First-principles data

MnDyCsCl6 (P312); r²SCAN+U+rVV10 shifted to the HSE06 gap; refractive index at long wavelengths 1.65; electronic permittivity 2.71; refractive index at 589 nm 1.67; birefringence at long wavelengths 0.006; birefringence at 589 nm 0.007; Abbe number 42
SmNaP4O12 (P21/c); r²SCAN; electron mass (along b) 0.63 m_e; electron mass (across that direction) 0.60 m_e
ZnCoLa2Sb (P4/mmm), 121Sb Mössbauer spectrum; r²SCAN+rVV10; isomer shift against InSb (Sb) 0.94 mm/s; quadrupole coupling (Sb) -0.58 mm/s; field gradient Vzz (Sb) 1.31 ×10²¹ V/m²; field gradient's asymmetry (Sb) 0.00
Ga4Pd3Y2 (Cmce); r²SCAN; width of hyperbolic range 0.00 eV; mean interband ε2 from 800 to 2500 nm 52
SnIrNb (F-43m); r²SCAN; formation energy -0.65 eV per atom
Na4Sc3CrO8 (R-3m); r²SCAN+U; electron density of states mass 2.1 m_e; effective density of conduction states at 300 K 7.7e+19 per cm³; distance to the next conduction band of its spin 0.21 eV; hole mass 4.3 m_e; hole density of states mass 4.7 m_e; effective density of valence states at 300 K 2.6e+20 per cm³
Cs3P2 (C2/c); r²SCAN+rVV10; states at the Fermi level 0.41 per eV per atom
CoHoGe (Pnma); r²SCAN; formation energy -0.66 eV per atom